Ge(100)-p(2×2) + 7.8 H/nm², adsorbed on the bare buckled-dimer surface, reaction H(g) → H(surface), lateral cell area of 1.28 nm²
functional: RPBE//r²SCAN+rVV10
remark: r2SCAN+rVV10 missed its lab check on metals; a rebuilt layer, which a real surface needn't reach
ΔEr averaged over coverage from 0 to this value: -2.57 eV

freestanding Hf0.5Zr0.5O2 membrane with (110) faces and 8 cation layers, derived from the polar oIII polymorph (Pca2_1), polar axis along c, alternating Hf and Zr planes, 3 NH3 adsorbed per 37 Å² surface cell on each side
functional: r²SCAN+rVV10
remark: the same calculation in HSE06 missed its lab check; some molecules are loosely bound and turn easily; sensitive to the arrangement of H; the k-mesh can miss a band edge
ionization energy (IE) from the bulk VBM to the mean vacuum level of the two faces: 5.43 eV